DFT results

HSE06 run on O vacancy near the interface of HfO₂ on SiO₂ on Si(110), 0.8 Å past interface 1, in the a-SiO₂ film covering the top (110) face of Si, site's bonded neighbours: 2 Si (remark: one site in one model; this method missed its lab check) finished: thermodynamic transition level ε(+1/0) relative to the Si valence band maximum = 0.11 eV, energy from the +1/0 defect level up to the conduction band minimum of silicon = 1.01 eV, (+1/0) charge transition level above the VBM of amorphous SiO₂ = 3.68 eV, separation between the amorphous SiO₂ conduction-band edge and the +1/0 trap level, E_C − E_t = 3.80 eV, (+1/0) charge transition level above the VBM of amorphous HfO₂ = 2.96 eV, separation between the amorphous HfO₂ conduction-band edge and the +1/0 trap level, E_C − E_t = 2.59 eV
HSE06 run on interstitial H near the interfaces of ZrO₂ on an interfacial SiO₂ layer on Si(001), interface 2 (first one between SiO₂ and ZrO₂), 0.7 Å into a-SiO₂, bonded to 1 O (charge +1) or 1 Zr (charge -1) (remark: one site in one model; its depth differs with its charge; this method missed its lab check) finished: thermodynamic transition level ε(+1/-1) relative to the Si valence band maximum = 0.63 eV, energy from the +1/-1 defect level up to the conduction band minimum of silicon = 0.49 eV, (+1/-1) charge transition level above the VBM of amorphous SiO₂ = 4.15 eV, separation between the amorphous SiO₂ conduction-band edge and the +1/-1 trap level, E_C − E_t = 3.32 eV, (+1/-1) charge transition level above the VBM of amorphous ZrO₂ = 3.72 eV, separation between the amorphous ZrO₂ conduction-band edge and the +1/-1 trap level, E_C − E_t = 1.34 eV
TASK run on interstitial O near the interfaces of Hf₀.₅Zr₀.₅O₂ on an interfacial SiO₂ layer on Si(001), depth 0.6 Å in Si at interface 1 (top (001) Si face against SiO₂), bonded to 2 Si in charge state 0 and to 2 Si in charge state -2 (remark: one site in one model; its rebonding leaves an atom further out short of a bond; the defect moves or rebonds away from this site; not converged with the cell's size; its depth differs with its charge; the same calculation in HSE06 missed its lab check) finished: thermodynamic transition level ε(0/-2) relative to the Si valence band maximum = 0.65 eV
TASK run on interstitial O near the Si₂N₂O/Si(001) interface, 0.3 Å deep in the Si from interface 2, bonds to 2 Si at charge 0 vs. 2 Si at charge -2 (remark: one site in one model; one charge is only metastable; its rebonding leaves an atom further out short of a bond; the defect moves or rebonds away from this site; the same calculation in HSE06 missed its lab check) finished: thermodynamic transition level ε(0/-1) relative to the Si valence band maximum = 2.32 eV
HISS run on an O vacancy near the interface of HfO2 on Si(001), 2.7 Å into the amorphous HfO2 from interface 1, the upper (001) face of Si against HfO2 (remark: one site in one model; one charge is only metastable; the same calculation in HSE06 missed its lab check) finished: thermodynamic transition level ε(+1/0) relative to the Si valence band maximum = 1.54 eV
HISS run on oxygen vacancy (V_O) in the vicinity of the SiO₂/Si(111) interface, d = 2.5 Å from interface 2 into a-SiO₂, local coordination 2 × Si (remark: one site in one model; one charge is only metastable; the carrier is trapped on other atoms nearby; its rebonding leaves an atom further out short of a bond; the defect moves or rebonds away from this site; the same calculation in HSE06 missed its lab check) finished: thermodynamic transition level ε(+1/0) relative to the Si valence band maximum = -2.13 eV
TASK run on interstitial H near the Si₃N₄/Si(111) interface, 3.1 Å from interface 2 in a-Si₃N₄, bonded to 2 Si for q = +1 and to 1 Si for q = -1 (remark: one site in one model; includes a wider rearrangement of the stack; not converged with the cell's size; its depth differs with its charge; the same calculation in HSE06 missed its lab check) finished: thermodynamic transition level ε(+1/-1) relative to the Si valence band maximum = 0.95 eV
TASK run on interstitial Si near the interface of Si4O5N2 on Si(001), 1.6 Å deep in the Si from interface 1, bonds to 5 Si at charge +2 vs. 4 Si at charge -1 (remark: one site in one model; one charge is only metastable; the defect moves or rebonds away from this site; its depth differs with its charge; the same calculation in HSE06 missed its lab check) finished: thermodynamic transition level ε(+2/+1) relative to the Si valence band maximum = -0.20 eV